{"compound": "zinc-blende AlP", "system": "+1.2% biaxial strain in the (110) plane", "method": "LDA", "remark": "without LO-TO splitting", "ω_max(Γ) [1/cm]": 433, "measured": "unstrained AlP (zincblende, F-43m): zone-centre TO phonon = 54.5 meV, or 440 cm⁻¹"}
{"compound": "ordered Si0.5Sn0.5", "space_group": "Cm, #8", "method": "SevenNet-0 (machine-learned potential)", "atomic volume [Å^3/atom]": 27}
{"compound": "ScBiSeTe2", "system": "nanosheet, +4.8% uniaxial strain along a shortest lattice vector, other dimensions held", "method": "PBEsol", "E_vac − E_VBM [eV]": 5.6}
{"compound": "kagome Sn6Mn6Lu", "method": "r2SCAN", "remark": "doubtful: it includes the strain energy of another functional's geometry", "ΔHf [eV/atom]": -0.1}
{"compound": "Sn3Sb4", "space_group": "P63/m, #176", "method": "PBE", "atomic volume [Å^3/atom]": 40}
{"compound": "HgPSe2", "space_group": "R-3m, #166", "system": "at 1 GPa", "method": "PBE", "atomic volume [Å^3/atom]": 22}
{"compound": "TiGe3O8", "space_group": "Immm", "system": "on the lattice of SiGe3O8", "method": "LDA", "remark": "doubtful", "electron effective mass m* [m₀]": 1.21}
{"compound": "PbO", "system": "nanosheet", "method": "PBE", "remark": "without LO-TO splitting", "ω_max(Γ) [1/cm]": 454}